Calculated properties

Ti2Ni2Zn3 (C2/m, No. 12) by r2SCAN => average Ti-site bond length (12 nearest neighbors) 2.759 Å
Ti2Ge3 (C2/m) by r2SCAN => average Ti-site bond length (12 nearest neighbors) 2.866 Å